First-principles data

| Crystal | Space group | Theory | ε2 at 3 eV excluding the intraband (Drude) term | ε2 at 5 eV excluding the intraband (Drude) term |
|---|---|---|---|---|
| tetragonal La2 Ni1 Pt3 Zn4 | P-4m2 | r2SCAN | 12 | 5.3 |